Computed values

* m-hafnium(IV) oxide, H_i–O_i complex, spin magnetic moments of 0 and 1 μB in charge states +1 and 0, respectively, metastable in charge state 0: HSE06 hybrid DFT (remark: a lower electronic state was found; one charge is never the lowest (negative U); from an extrapolated curve; such values missed their lab check) E_rel (q = 0, from the q = +1 geometry) 3.91 eV, Huang–Rhys factor on the q = 0 potential energy surface, starting from the q = +1 structure 120
* bixbyite diindium trioxide (Ia-3, no. 206), point defect N_O, μ_tot(q = +1) = 0 μB, μ_tot(q = 0) = 1 μB: r2SCAN meta-GGA (remark: one charge is never the lowest (negative U); from an extrapolated curve; such values missed their lab check) E_rel (q = +1, from the q = 0 geometry) 1.24 eV, E_rel (q = 0, from the q = +1 geometry) 3.36 eV
* sapphire (aluminum(III) oxide), point defect Ta_Al, μ_tot(q = +2) = 0 μB, μ_tot(q = +1) = 1 μB: HISS (remark: such values missed their lab check) E_rel (q = +2, from the q = +1 geometry) 1.28 eV, Huang–Rhys factor on the q = +2 potential energy surface, starting from the q = +1 structure 16, effective phonon energy at charge +2, +2/+1 configuration coordinate 74 meV, E_rel (q = +1, from the q = +2 geometry) 1.30 eV, Huang–Rhys factor on the q = +1 potential energy surface, starting from the q = +2 structure 16, effective phonon energy at charge +1, +2/+1 configuration coordinate 73 meV
* ZrSiO4 (I41/amd), vacancy of Zr, net spin 2 μB at charge +2 and 1 μB at charge +1: HSE06 hybrid DFT (remark: such values missed their lab check) E_rel (q = +2, from the q = +1 geometry) 1.07 eV, Huang–Rhys factor on the q = +2 potential energy surface, starting from the q = +1 structure 24, effective phonon energy at charge +2, +2/+1 configuration coordinate 37 meV, E_rel (q = +1, from the q = +2 geometry) 1.23 eV, Huang–Rhys factor on the q = +1 potential energy surface, starting from the q = +2 structure 25, effective phonon energy at charge +1, +2/+1 configuration coordinate 43 meV
* monoclinic zirconium(IV) oxide, point defect C_i, μ_tot(q = +1) = 1 μB, μ_tot(q = 0) = 0 μB: DD-r2SCAN (remark: one charge is never the lowest (negative U); such values missed their lab check) E_rel (q = +1, from the q = 0 geometry) 1.43 eV, Huang–Rhys factor on the q = +1 potential energy surface, starting from the q = 0 structure 29, effective phonon energy at charge +1, +1/0 configuration coordinate 45 meV, E_rel (q = 0, from the q = +1 geometry) 1.42 eV, Huang–Rhys factor on the q = 0 potential energy surface, starting from the q = +1 structure 24, effective phonon energy at charge 0, +1/0 configuration coordinate 55 meV
* zinc-blende InP (F-43m), Cu on In's site, net spin 1 μB at charge -1 and 0 μB at charge -2: HISS (remark: such values missed their lab check) E_rel (q = -1, from the q = -2 geometry) 0.14 eV, Huang–Rhys factor on the q = -1 potential energy surface, starting from the q = -2 structure 8.6, effective phonon energy at charge -1, -1/-2 configuration coordinate 14 meV, E_rel (q = -2, from the q = -1 geometry) 0.14 eV, Huang–Rhys factor on the q = -2 potential energy surface, starting from the q = -1 structure 8.7, effective phonon energy at charge -2, -1/-2 configuration coordinate 15 meV
* beta-gallium sesquioxide, S_O–V_Ga complex, mean bond lengths 1.84 Å to the 4 O neighbours of the Ga site and 1.87 Å to the 3 Ga neighbours of the O site, net magnetization 0 μB at charge +3 and 1 μB at charge +2: r2SCAN meta-GGA (remark: it has rearranged away from the named sites; the same atoms are lower as another defect; one charge is never the lowest (negative U); from an extrapolated curve; such values missed their lab check) E_rel (q = +2, from the q = +3 geometry) 1.74 eV
* diamond-cubic Ge (Fd-3m), Ga on Ge's site next to In on Ge's site, net spin 1 μB at charge -1 and 0 μB at charge -2: r2SCAN meta-GGA (remark: a lower electronic state was found; the pair isn't bound at some charges; such values missed their lab check) E_rel (q = -2, from the q = -1 geometry) 0.12 eV
* α-quartz silicon(IV) oxide, V_O–H_i complex, μ_tot(q = +1) = 0 μB, μ_tot(q = 0) = 1 μB: HISS (remark: one charge is never the lowest (negative U); from an extrapolated curve; such values missed their lab check) E_rel (q = 0, from the q = +1 geometry) 4.09 eV
* 4H-carborundum, As_Si–Sc_Si complex, Si_h–Si_k site pair, M(q = +1) = 1 μ_B, M(q = 0) = 0 μ_B: HSE06 hybrid DFT (remark: such values missed their lab check) E_rel (q = +1, from the q = 0 geometry) 0.35 eV, Huang–Rhys factor on the q = +1 potential energy surface, starting from the q = 0 structure 6.3, effective phonon energy at charge +1, +1/0 configuration coordinate 47 meV, E_rel (q = 0, from the q = +1 geometry) 0.44 eV, Huang–Rhys factor on the q = 0 potential energy surface, starting from the q = +1 structure 7.7, effective phonon energy at charge 0, +1/0 configuration coordinate 50 meV
* indium gallium zinc oxide (InGaZnO4) (P2/m, no. 10), Ga_Zn–V_In complex, with an ordered cation distribution, In sublattice site surrounded by 6 O at 2.19 Å on average, net spin moment 1 μB when the charge is +1 and 2 μB when it is 0, in a metastable geometry when it is +1: DD-r2SCAN (remark: may be a broken-symmetry spin state; one charge is never the lowest (negative U); the same atoms are lower as another defect; such values missed their lab check) E_rel (q = +1, from the q = 0 geometry) 1.32 eV, Huang–Rhys factor on the q = +1 potential energy surface, starting from the q = 0 structure 43, effective phonon energy at charge +1, +1/0 configuration coordinate 27 meV, E_rel (q = 0, from the q = +1 geometry) 1.44 eV, Huang–Rhys factor on the q = 0 potential energy surface, starting from the q = +1 structure 41, effective phonon energy at charge 0, +1/0 configuration coordinate 31 meV
* zinc-blende Ge0.5Si0.5, point defect Au_Ge: r2SCAN with HSE06 band edges (remark: unreliable, as a larger cell changes the relaxation energy greatly) Franck–Condon shift for hole capture at charge -1 0.18 eV
* diamond (carbon), point defect Cd_C, μ_tot(q = -1) = 1 μB, μ_tot(q = -2) = 0 μB: DD-r2SCAN (remark: such values missed their lab check) E_rel (q = -1, from the q = -2 geometry) 0.11 eV, Huang–Rhys factor on the q = -1 potential energy surface, starting from the q = -2 structure 1.9, effective phonon energy at charge -1, -1/-2 configuration coordinate 57 meV, E_rel (q = -2, from the q = -1 geometry) 0.11 eV, Huang–Rhys factor on the q = -2 potential energy surface, starting from the q = -1 structure 1.9, effective phonon energy at charge -2, -1/-2 configuration coordinate 58 meV
* aluminium nitride (AlN), point defect Cr_Al, μ_tot(q = +1) = 2 μB, μ_tot(q = 0) = 3 μB: HISS (remark: such values missed their lab check) E_rel (q = +1, from the q = 0 geometry) 0.96 eV, Huang–Rhys factor on the q = +1 potential energy surface, starting from the q = 0 structure 12, effective phonon energy at charge +1, +1/0 configuration coordinate 77 meV, E_rel (q = 0, from the q = +1 geometry) 1.01 eV, Huang–Rhys factor on the q = 0 potential energy surface, starting from the q = +1 structure 13, effective phonon energy at charge 0, +1/0 configuration coordinate 73 meV
* elemental silicon (Si), C_i–N_i complex, μ_tot(q = 0) = 1 μB, μ_tot(q = -1) = 0 μB: r2SCAN meta-GGA (remark: such values missed their lab check) E_rel (q = 0, from the q = -1 geometry) 0.07 eV, Huang–Rhys factor on the q = 0 potential energy surface, starting from the q = -1 structure 2.0, effective phonon energy at charge 0, 0/-1 configuration coordinate 35 meV, E_rel (q = -1, from the q = 0 geometry) 0.07 eV, Huang–Rhys factor on the q = -1 potential energy surface, starting from the q = 0 structure 2.0, effective phonon energy at charge -1, 0/-1 configuration coordinate 36 meV
* rutile (titanium(IV) oxide), point defect Mo_Ti, μ_tot(q = +1) = 1 μB, μ_tot(q = 0) = 2 μB: r2SCAN meta-GGA (remark: depends on the cell's size; such values missed their lab check) E_rel (q = +1, from the q = 0 geometry) 0.67 eV, Huang–Rhys factor on the q = +1 potential energy surface, starting from the q = 0 structure 19, effective phonon energy at charge +1, +1/0 configuration coordinate 25 meV, effective phonon energy at charge 0, +1/0 configuration coordinate 22 meV